LaCoTeO6 in P312 was studied in r2SCAN+U, where its EFG tensor eigenvalue V_zz for La equals -15.7 ×10²¹ V/m², its asymmetry parameter η of the La EFG tensor equals 0.00, its absolute value of eQV_zz/h at the lanthanum nucleus equals 78.4 MHz, its highest ν_NQR(La) equals 16.8 MHz, its EFG tensor eigenvalue V_zz for Co equals 0.48 ×10²¹ V/m² and its asymmetry parameter η of the Co EFG tensor equals 0.00.
Within DFT (r2SCAN), ZnPt₆Ba₂Si in R3̄m is found to have an EFG tensor eigenvalue V_zz for Ba of -7.24 ×10²¹ V/m², an asymmetry parameter η of the Ba EFG tensor of 0.00, an absolute value of eQV_zz/h at the barium nucleus of 41.3 MHz, a highest ν_NQR(Ba) of 20.7 MHz, an EFG tensor eigenvalue V_zz for Zn of -10.2 ×10²¹ V/m² and an asymmetry parameter η of the Zn EFG tensor of 0.00.
Within DFT (r2SCAN), YSm₂Rb₃O₆ in C2/m is found to have an EFG tensor eigenvalue V_zz for Y of 7.80 ×10²¹ V/m² and an asymmetry parameter η of the Y EFG tensor of 0.00.
Cd₂K₂Te₂Se in C2/m was studied in r2SCAN+rVV10, where its EFG tensor eigenvalue V_zz for Te equals -13.4 ×10²¹ V/m², its asymmetry parameter η of the Te EFG tensor equals 0.51, its EFG tensor eigenvalue V_zz for Se equals 28.8 ×10²¹ V/m² and its asymmetry parameter η of the Se EFG tensor equals 0.07.
Within r2SCAN+rVV10, AuSr₄Sb₂ in R3̄m is found to have an EFG tensor eigenvalue V_zz for Sb of 0.33 ×10²¹ V/m², an asymmetry parameter η of the Sb EFG tensor of 0.00, an absolute value of eQV_zz/h at the antimony nucleus of 4.33 MHz and a highest ν_NQR(Sb) of 1.30 MHz.
ordered Mg₀.₂₅Zn₀.₇₅S in P4̄3m was studied in DFT (r2SCAN), where its EFG tensor eigenvalue V_zz for Mg equals 0.00 ×10²¹ V/m², its EFG tensor eigenvalue V_zz for Zn equals -0.88 ×10²¹ V/m², its asymmetry parameter η of the Zn EFG tensor equals 0.00, its absolute value of eQV_zz/h at the zinc nucleus equals 2.59 MHz, its highest ν_NQR(Zn) equals 0.778 MHz and its EFG tensor eigenvalue V_zz for S equals -4.61 ×10²¹ V/m².
Within DFT (r2SCAN), Ca2Rh2Cu in Immm is found to have an EFG tensor eigenvalue V_zz for Ca of -2.74 ×10²¹ V/m², an asymmetry parameter η of the Ca EFG tensor of 0.61, an absolute value of eQV_zz/h at the calcium nucleus of 2.70 MHz, a highest ν_NQR(Ca) of 0.557 MHz, an EFG tensor eigenvalue V_zz for Rh of 2.55 ×10²¹ V/m² and an asymmetry parameter η of the Rh EFG tensor of 0.95.
Within DFT (r2SCAN), Ni₈HfMg₃ in R3m is found to have an EFG tensor eigenvalue V_zz for Hf of -1.69 ×10²¹ V/m², an asymmetry parameter η of the Hf EFG tensor of 0.00, an absolute value of eQV_zz/h at the hafnium nucleus of 138 MHz and a highest ν_NQR(Hf) of 29.5 MHz.
Within DFT (r2SCAN), PdZr₃Sc₃Te₂ in P6̄2m is found to have an EFG tensor eigenvalue V_zz for Te of -8.87 ×10²¹ V/m² and an asymmetry parameter η of the Te EFG tensor of 0.00.
Within DFT (r2SCAN), FeNiPt2 in P4/mmm is found to have an EFG tensor eigenvalue V_zz for Fe of -2.46 ×10²¹ V/m², an asymmetry parameter η of the Fe EFG tensor of 0.00, an EFG tensor eigenvalue V_zz for Ni of 1.02 ×10²¹ V/m², an asymmetry parameter η of the Ni EFG tensor of 0.00, an absolute value of eQV_zz/h at the nickel nucleus of 4.00 MHz and a highest ν_NQR(Ni) of 2.00 MHz.
Within DFT (r2SCAN), Al2(CN2)3 in R-3c is found to have an EFG tensor eigenvalue V_zz for Al of -0.094 ×10²¹ V/m², an asymmetry parameter η of the Al EFG tensor of 0.00, an absolute value of eQV_zz/h at the aluminum nucleus of 0.334 MHz, a highest ν_NQR(Al) of 0.100 MHz, an EFG tensor eigenvalue V_zz for C of -4.30 ×10²¹ V/m² and an asymmetry parameter η of the C EFG tensor of 0.31.
Within DFT (r2SCAN), Pd₂NiCr in P4/mmm is found to have an EFG tensor eigenvalue V_zz for Cr of -0.60 ×10²¹ V/m², an asymmetry parameter η of the Cr EFG tensor of 0.00, an absolute value of eQV_zz/h at the chromium nucleus of 2.16 MHz, a highest ν_NQR(Cr) of 1.08 MHz, an EFG tensor eigenvalue V_zz for Ni of -2.41 ×10²¹ V/m² and an asymmetry parameter η of the Ni EFG tensor of 0.55.